r²SCAN predicts that TaZr6Ba6TlO21 (#148) has a calculated band-gap energy of 3.4 eV. r²SCAN predicts that V4Be2C5 (vanadium beryllium carbide) (#164) (non-spin-polarized) has a calculated band-gap energy of 0.0 eV. MPB, on r2SCAN with the gap of HSE06 gives AgGeSbSe3 (#9) a smallest distance between the centers of two waveguides for 1550 nm light of 859 nm. GGA-PBEsol predicts that a (103) slab of Ta4O (tantalum oxide) (#139) has a γ_surf of 2.4 J/m². r²SCAN predicts that the (111) surface of TiNiSi (F-43m) (no spin) has a γ_surf of 2.2 J/m². r²SCAN predicts that a (110) slab of La3Cu3BiSb3 (lanthanum copper bismuth antimonide) (#5) has a γ_surf of 1.0 J/m². r²SCAN predicts that WURb2Sb2O12 (#26) has a crystallographic density Dx of 5.81 g cm⁻³, an E_compound − E_competing phases of 6 meV per atom and an atomization energy per atom of 5.27 eV per atom. HSEsol predicts that Sc3Au3Sb4 (I-43d) has a net magnetization of 0.0 μ_B/atom. r²SCAN gives GaAl2C (gallium aluminum carbide) (#164) a vF (rms) of 11.50 10⁵ m/s, a plasma frequency along the a axis of 6.07 eV, a b-axis plasma frequency of 6.07 eV and a c-axis plasma energy ħω_p of 2.61 eV. r2SCAN+U gives VCrGaO4Cl (#12) a K0 of 94 GPa. r2SCAN, Reuss's bound at 300 K gives intermetallic Hf3TiAl3 (#183) a BR (300 K, r2SCAN) of 119.5 GPa. r2SCAN+rVV10 gives Sn20Te9S30Cl20 (P1) a crystallographic density Dx of 3.85 g cm⁻³, an E_compound − E_competing phases of 29 meV per atom and an atomization energy per atom of 3.31 eV per atom.